Computed values

| compound | symmetry | method | bulk modulus [GPa] |
|---|---|---|---|
| hexagonal RuBaTe | P-6m2, no. 187 | PET-OMat-S (machine-learned potential) | 54 |
| hexagonal SnZr4C2Sb | P-6m2, no. 187 | GGA-PBEsol | 141 |
| cubic GaLaInCa | F-43m, no. 216 | GGA-PBEsol | 48 |
| cubic PtSi2 | Fm-3m, no. 225 | PET-OMAD-S (machine-learned potential) | 150 |
| TaRhSn | F-43m | PET-OMAD-S (machine-learned potential) | 173 |
| tetragonal LiAsN2 | I-42d, no. 122 | HSE | 116 |
| tetragonal In3CuP2Se2 | P-4m2, no. 115 | r²SCAN | 65 |
| tetragonal Au2BaBAs | I4mm, no. 107 | PET-OMat-S (machine-learned potential) | 54 |